{"formula": "HF on Si-terminated C54 TiSi2(111) with 15.4 preadsorbed F atoms per nm²", "case": "1.36 nm² cell", "xc": "rev-vdW-DF2", "remark": "the surface itself rearranges; the layer rearranges into a lower form than its reference; the layer has a lower arrangement that the search missed; may include a further rebuilding of the surface", "length of the F–H bond in the adsorbed state [Å]": 0.94}